ωB97X-D3(BJ) predicts that gaseous FeH2(CO)4 (name: tetracarbonyldihydridoiron) has an iron–hydrogen distance (centre to ligand) of 1.509 Å, a smallest iron–carbon internuclear separation (central atom to ligand) of 1.794 Å, a longest Fe–C distance from the central atom to a ligand of 1.821 Å, a smallest ∠(C–Fe–C) of 99 degrees, a largest carbon–iron–carbon bond angle of 152 degrees and a θ_min(C–Fe–H) of 80 degrees.

ωB97X-D3(BJ) predicts that gaseous FeH(CO)4⁺ (singlet, cation of: tetracarbonylhydridoiron) has an interatomic distance d(Fe-H) of 1.495 Å, a smallest iron–carbon internuclear separation (central atom to ligand) of 1.818 Å, a longest Fe–C distance from the central atom to a ligand of 1.934 Å, a smallest ∠(C–Fe–C) of 91 degrees, a largest carbon–iron–carbon bond angle of 162 degrees and a θ_min(C–Fe–H) of 81 degrees.